First-principles data

At the r2SCAN + spin-orbit coupling level, hole transport in Ba2La2ZnW2O12 in R-3, No. 148 (remark: The holes are so heavy that they may hop rather than move in bands, which the calculation assumes) shows a (PF/τ)_max (300 K) of 12 ×10¹⁰ W/(m K² s), a (PF/τ)_max (600 K) of 15 ×10¹⁰ W/(m K² s) and a (PF/τ)_max (900 K) of 13 ×10¹⁰ W/(m K² s).
According to HSE06 + spin-orbit coupling, hole transport in Ag6SbAsS6 in R3, No. 146 has a (PF/τ)_max (300 K) of 3.3 ×10¹⁰ W/(m K² s), a (PF/τ)_max (600 K) of 8.9 ×10¹⁰ W/(m K² s) and a (PF/τ)_max (900 K) of 16 ×10¹⁰ W/(m K² s).
According to r2SCAN + spin-orbit coupling, electrons as charge carriers in Tl2O (thallous oxide) in R-3m, No. 166 (remark: The undoped crystal's own electrons and holes change the coefficient by 10 μV/K or more up to 10¹⁸ per cm³ at 600 K and up to 10¹⁹ at 900 K, and the second set's often at heavier doping and lower temperature too. Those values hang on the gap, and on giving electrons and holes the same relaxation time. r2SCAN usually makes a gap too narrow. HSE06 gives these bands a gap of 0.89 eV) has a (PF/τ)_max (300 K) of 14 ×10¹⁰ W/(m K² s), a (PF/τ)_max (600 K) of 38 ×10¹⁰ W/(m K² s) and a (PF/τ)_max (900 K) of 71 ×10¹⁰ W/(m K² s).
According to r2SCAN + spin-orbit coupling, hole transport in Ag2CdSiO4 in I-4, No. 82 (remark: The undoped crystal's own electrons and holes change the coefficient by 10 μV/K or more up to 10¹⁸ per cm³ at 300 K, up to 10¹⁹ at 600 K and up to 10²⁰ at 900 K, and the second set's often at heavier doping and lower temperature too. Those values, of which some even have their sign reversed, hang on the gap, and on giving electrons and holes the same relaxation time. r2SCAN usually makes a gap too narrow. HSE06 gives these bands a gap of 1.24 eV) has a (PF/τ)_max (300 K) of 5.0 ×10¹⁰ W/(m K² s), a (PF/τ)_max (600 K) of 12 ×10¹⁰ W/(m K² s) and a (PF/τ)_max (900 K) of 17 ×10¹⁰ W/(m K² s).
According to r2SCAN + spin-orbit coupling, hole transport in CdInSbS in R3m, No. 160 (remark: The undoped crystal's own electrons and holes change the coefficient by 10 μV/K or more up to 10¹⁹ per cm³ at 300 K, up to 10¹⁹ at 600 K and up to 10²⁰ at 900 K, and the second set's often at heavier doping and lower temperature too. Those values hang on the gap, and on giving electrons and holes the same relaxation time. r2SCAN usually makes a gap too narrow. HSE06 gives these bands a gap of 0.04 eV) has a maximum PF/τ at 600 K with a Seebeck coefficient of at least 100 μV/K in magnitude of 8.2 ×10¹⁰ W/(m K² s) and a maximum PF/τ at 900 K with a Seebeck coefficient of at least 100 μV/K in magnitude of 14 ×10¹⁰ W/(m K² s).
At the r2SCAN + spin-orbit coupling level, hole transport in chalcopyrite copper aluminum sulfide in I-42d, No. 122 shows a maximum PF/τ at room temperature with a Seebeck coefficient of at least 100 μV/K in magnitude of 12 ×10¹⁰ W/(m K² s).
At the HSE06 + spin-orbit coupling level, holes in CdS in P63mc shows a (PF/τ)_max (300 K) of 9.8 ×10¹⁰ W/(m K² s), a (PF/τ)_max (600 K) of 26 ×10¹⁰ W/(m K² s) and a (PF/τ)_max (900 K) of 45 ×10¹⁰ W/(m K² s).
According to r2SCAN + spin-orbit coupling, hole transport in BaAu2SnS4 in I222, No. 23 (remark: The undoped crystal's own electrons and holes change the coefficient by 10 μV/K or more up to 10¹⁸ per cm³ at 900 K, and the second set's often at heavier doping and lower temperature too. Those values hang on the gap, and on giving electrons and holes the same relaxation time. r2SCAN usually makes a gap too narrow. HSE06 gives these bands a gap of 1.46 eV) has a (PF/τ)_max (300 K) of 3.8 ×10¹⁰ W/(m K² s), a (PF/τ)_max (600 K) of 9.8 ×10¹⁰ W/(m K² s) and a (PF/τ)_max (900 K) of 16 ×10¹⁰ W/(m K² s).
At the HSE06 + spin-orbit coupling level, hole transport in Ba2GeTe2S2 in P21/m, No. 11 shows a (PF/τ)_max (300 K) of 3.3 ×10¹⁰ W/(m K² s), a (PF/τ)_max (600 K) of 8.6 ×10¹⁰ W/(m K² s) and a (PF/τ)_max (900 K) of 13 ×10¹⁰ W/(m K² s).
At the r2SCAN + spin-orbit coupling level, hole transport in Cu3PS4 (copper thiophosphate) in I-42m, No. 121 (remark: The undoped crystal's own electrons and holes change the coefficient by 10 μV/K or more up to 10¹⁸ per cm³ at 900 K, and the second set's often at heavier doping and lower temperature too. Those values hang on the gap, and on giving electrons and holes the same relaxation time. r2SCAN usually makes a gap too narrow. HSE06 gives these bands a gap of 2.11 eV) shows a (PF/τ)_max (300 K) of 50 ×10¹⁰ W/(m K² s), a (PF/τ)_max (600 K) of 89 ×10¹⁰ W/(m K² s) and a (PF/τ)_max (900 K) of 100 ×10¹⁰ W/(m K² s).
According to r2SCAN + spin-orbit coupling, hole transport in double perovskite Ba2ScSbO6 has a (PF/τ)_max (300 K) of 34 ×10¹⁰ W/(m K² s), a (PF/τ)_max (600 K) of 59 ×10¹⁰ W/(m K² s) and a (PF/τ)_max (900 K) of 70 ×10¹⁰ W/(m K² s).
According to HSE, hole transport in TlDyTe2 in R-3m, No. 166 has a (PF/τ)_max (300 K) of 1.9 ×10¹⁰ W/(m K² s), a (PF/τ)_max (600 K) of 5.1 ×10¹⁰ W/(m K² s) and a (PF/τ)_max (900 K) of 9.4 ×10¹⁰ W/(m K² s).
According to HSE06 + spin-orbit coupling, holes in Ag2ZnIn2S5 in Cm has a (PF/τ)_max (300 K) of 7.1 ×10¹⁰ W/(m K² s), a (PF/τ)_max (600 K) of 13 ×10¹⁰ W/(m K² s) and a (PF/τ)_max (900 K) of 18 ×10¹⁰ W/(m K² s).
According to r2SCAN + spin-orbit coupling, hole transport in monoclinic Cu2SiS3 (remark: The undoped crystal's own electrons and holes change the coefficient by 10 μV/K or more up to 10¹⁹ per cm³ at 900 K, and the second set's often at heavier doping and lower temperature too. Those values hang on the gap, and on giving electrons and holes the same relaxation time. r2SCAN usually makes a gap too narrow. HSE06 gives these bands a gap of 1.75 eV) has a maximum PF/τ at room temperature with a Seebeck coefficient of at least 100 μV/K in magnitude of 4.9 ×10¹⁰ W/(m K² s).
At the HSE06 + spin-orbit coupling level, electrons as charge carriers in Ca2ScTaO6 in P21/c, No. 14 shows a maximum PF/τ at room temperature with a Seebeck coefficient of at least 100 μV/K in magnitude of 10 ×10¹⁰ W/(m K² s).
At the r2SCAN + spin-orbit coupling level, hole transport in Li5TaO5 in C2/m, No. 12 shows a (PF/τ)_max (300 K) of 33 ×10¹⁰ W/(m K² s), a (PF/τ)_max (600 K) of 54 ×10¹⁰ W/(m K² s) and a (PF/τ)_max (900 K) of 62 ×10¹⁰ W/(m K² s).
At the r2SCAN + spin-orbit coupling level, hole transport in CuSn2As3 in Cc, No. 9 (remark: The undoped crystal's own electrons and holes change the coefficient by 10 μV/K or more up to 10¹⁹ per cm³ at 300 K, up to 10²⁰ at 600 K and up to 10²⁰ at 900 K, and the second set's often at heavier doping and lower temperature too. Those values, of which some even have their sign reversed, hang on the overlap, and on giving electrons and holes the same relaxation time. r2SCAN can close a real gap) shows a maximum PF/τ at 600 K with a Seebeck coefficient of at least 100 μV/K in magnitude of 24 ×10¹⁰ W/(m K² s).
According to HSE06 + spin-orbit coupling, electrons as charge carriers in PbFCl-type strontium chlorofluoride has a (PF/τ)_max (300 K) of 3.3 ×10¹⁰ W/(m K² s), a (PF/τ)_max (600 K) of 12 ×10¹⁰ W/(m K² s) and a (PF/τ)_max (900 K) of 25 ×10¹⁰ W/(m K² s).
At the HSE06 + spin-orbit coupling level, electrons as charge carriers in monoclinic gallium(II) telluride shows a maximum PF/τ at 600 K with a Seebeck coefficient of at least 100 μV/K in magnitude of 34 ×10¹⁰ W/(m K² s).
According to HSE, electrons as charge carriers in Ba2TbSbO6 in Fm-3m, No. 225 has a (PF/τ)_max (300 K) of 6.1 ×10¹⁰ W/(m K² s), a (PF/τ)_max (600 K) of 23 ×10¹⁰ W/(m K² s) and a (PF/τ)_max (900 K) of 45 ×10¹⁰ W/(m K² s).
According to HSE06 + spin-orbit coupling, hole transport in BaHBr (barium hydride bromide) in P4/nmm, No. 129 has a (PF/τ)_max (300 K) of 5.3 ×10¹⁰ W/(m K² s), a (PF/τ)_max (600 K) of 14 ×10¹⁰ W/(m K² s) and a (PF/τ)_max (900 K) of 25 ×10¹⁰ W/(m K² s).
At the r2SCAN + spin-orbit coupling level, hole transport in LaYZn2As2O2 in P4mm, No. 99 (remark: The undoped crystal's own electrons and holes change the coefficient by 10 μV/K or more up to 10¹⁸ per cm³ at 900 K, and the second set's often at heavier doping and lower temperature too. Those values hang on the gap, and on giving electrons and holes the same relaxation time. r2SCAN usually makes a gap too narrow. HSE06 gives these bands a gap of 1.48 eV) shows a maximum PF/τ at room temperature with a Seebeck coefficient of at least 100 μV/K in magnitude of 14 ×10¹⁰ W/(m K² s).
According to r2SCAN + spin-orbit coupling, electrons as charge carriers in Ba5Bi2OSe in P4/mmm, No. 123 (remark: The undoped crystal's own electrons and holes change the coefficient by 10 μV/K or more up to 10¹⁸ per cm³ at 600 K and up to 10¹⁹ at 900 K, and the second set's often at heavier doping and lower temperature too. Those values, of which some even have their sign reversed, hang on the gap, and on giving electrons and holes the same relaxation time. r2SCAN usually makes a gap too narrow. HSE06 gives these bands a gap of 0.44 eV) has a maximum PF/τ at room temperature with a Seebeck coefficient of at least 100 μV/K in magnitude of 2.3 ×10¹⁰ W/(m K² s) and a maximum PF/τ at 600 K with a Seebeck coefficient of at least 100 μV/K in magnitude of 20 ×10¹⁰ W/(m K² s).
According to r2SCAN + spin-orbit coupling, electrons in MgCdS2 in P3m1 has a (PF/τ)_max (300 K) of 1.9 ×10¹⁰ W/(m K² s), a (PF/τ)_max (600 K) of 5.3 ×10¹⁰ W/(m K² s) and a (PF/τ)_max (900 K) of 9.4 ×10¹⁰ W/(m K² s).